Calculated properties

Crystal	Space group	Functional	Remark	Formation energy from the elements [eV/atom]
LiCuCo2O4	C2/m	RPBE	-	-1.0
Al2B4N3Sb3	P3m1	rev-vdW-DF2	-	0.4
Fe$_{3}$CoMn$_{2}$	#156	MS2	doubtful: it includes the strain energy of another functional's geometry	0.3
YAl$_{2}$InN$_{4}$	#119	r2SCAN+SOC	doubtful: it includes the strain energy of another functional's geometry	-1.0
ZrMoN$_{2}$	#164	DFT-PBEsol	doubtful: it includes the strain energy of another functional's geometry	-1.0
WPb$_{2}$	#180	TPSS	doubtful: it includes the strain energy of another functional's geometry	1.1
MgPbF$_{6}$	#123	DFT-PBE	doubtful: it includes the strain energy of another functional's geometry	-2.3
Al2PAs	R3m	DFT (LDA)	-	-0.6
In$_{2}$B$_{3}$Al$_{3}$N$_{8}$	#6	DFT (LDA)	doubtful: it includes the strain energy of another functional's geometry	-0.8
YNbO$_{4}$	#14	DFT-PBEsol	-	-3.2
SnCSi$_{2}$S$_{8}$	#156	DFT-PBEsol	-	0.2
CoNiGeSi	#25	LAK	-	0.0